Calculated properties

hybrid DFT (HSE06) gives Ir2NiSn [P4/mmm] a mean atomic volume of 14.5 Å^3/atom.